## CuLa in Pm-3m, no. 221
DFT-PBE results
density: 6.84 g/cm³
energy above competing phases: 50 meV/atom
cohesive energy: 4.01 eV/atom
states at Fermi level: 0.93 per eV per atom

## CdSrOS in P6_3mc, no. 186
PET-OMat, on slabs that it relaxed and DFT didn't results
mean surface energy of the equilibrium shape, from slabs that a learned potential alone relaxed: 0.57 J/m²
share of the equilibrium shape on its main form of face, from slabs that a learned potential alone relaxed: 62 %
flatness of the equilibrium shape, from slabs that a learned potential alone relaxed: 1
elongation of the equilibrium shape, from slabs that a learned potential alone relaxed: 2.25
sphericity of the equilibrium shape, from slabs that a learned potential alone relaxed: 0.87

## Ca3SrO4 in R-3m, no. 166
DFT (r2SCAN) results
volume: 14.6 Å³/atom

## GaAs with 50% GaSb, doped with 10^17.5 cm⁻³ Zn, grown at 550 °C with anion share 0.3
VASP (PBEsol with hybrid band edges) results
remark: an upper limit
log10 of the compensating charge per cm³: 12

## InPt2Lu in Fm-3m, no. 225
DFT (r2SCAN) results
formation energy: -1.02 eV/atom

## Cs2TeS3 in Pnma, no. 62
hybrid DFT (HSE06) results
calculated band gap: 3.34 eV

## GaAuBa2 in Amm2, no. 38
DFT (r2SCAN) results
formation energy: -0.59 eV/atom

## SmNi2Ge2 in I4/mmm, (103) surface
RPBE results
adsorption energy of C by RPBE: 2.75 eV
adsorption energy of O by RPBE: -0.74 eV
adsorption energy of C less that of O by RPBE: 3.48 eV

## 10^19.1 cm⁻³ Li-doped SnS from growth at 400 °C and anion share 1
Our DFT code (r²SCAN) results
log10 of the holes per cm³: 19.81
acceptor level: 0.00141 eV
supersaturation: -0.303 eV

## Si: the Si(001) surface with 1 Ge, 1 P and 3 H added, structure e02e2a
Our DFT code (PBEsol) results
energy from the start: -0.57 eV

## Ga7Pd3 in Im-3m, no. 229, no spin
DFT (r2SCAN) results
formation energy: -0.42 eV/atom

## Al7Ga9O24 in R3, no. 146
DFT (r2SCAN) results
magnetic moment: 0.00 μB/atom